DFT results

Q: What does ωB97M-V/SMD//B3LYP-D4 give for H2O2-mediated oxidation of the Si–Si bond of Si(OH)3-Si(SiH3)(GeH3)2 (a molecular model of SiGe) in water (microsolvated by 3 additional H2O, c(etchant) = 1 mol/L, oxidation in multiple steps) (remark: this method missed its lab check)?
A: The gas-phase electronic component of the free-energy barrier at 25 °C is -16.3 kJ mol⁻¹, the continuum solvation contribution to ΔG‡ at 25 °C is 47.3 kJ mol⁻¹, the ZPE correction to the activation free energy at 25 °C is 3.9 kJ mol⁻¹, the thermal enthalpy contribution to the Gibbs free energy of activation at 25 °C is -4.3 kJ mol⁻¹ and the activation entropy term −TΔS‡ at 25 °C is 64.8 kJ mol⁻¹.